## Sc4RuCu (I422)
GGA-PBE results
enthalpy of formation: -0.29 eV per atom

## LaNiAs (P-6m2)
r²SCAN results
ρ(300 K): 58.6 uOhm cm

## PbCu2SnTe3 (Pnma)
r²SCAN+rVV10 results
magnetization M: 0.00 Bohr magnetons per atom

## LiBiS2 (R-3m)
r²SCAN results
D_calc: 5.40 g/cc
formation energy ΔE_cp relative to the most competing phases: -5 meV/atom
cohesive energy: 3.29 eV per atom